Simulation summary

crystal	case	method	remark	segregation energy from its most stable site in bulk Rh (negative if bound) (most stable site) [eV]
P at the Σ5 (310)[001] symmetric tilt grain boundary in fcc Rh	1.09 solute atoms per nm²	r²SCAN	this method missed its lab check	-1.80